DFT results

When Pb3SeSTe (C2/c) is calculated with rSCAN (remark: doubtful: it includes the strain energy of another functional's geometry), the E_mix (ref. Pb3S2Te and Pb3Se2Te, both Immm) is 2.434 meV per atom.